Computed values

1. AcNbO4 [I41/a]: r2SCAN shifted to the HSE06 gap energy at which direct absorption first reaches 1 per micrometre 6.10 eV, calculated absorption threshold measured from the band-gap energy 0.05 eV, energy at which direct absorption first reaches 10 per micrometre 6.20 eV, α$_{direct}$ at λ = 589 nm 0.00 per μm, theoretical maximum power conversion efficiency of a 0.5 μm thick solar cell from direct absorption 0.0 %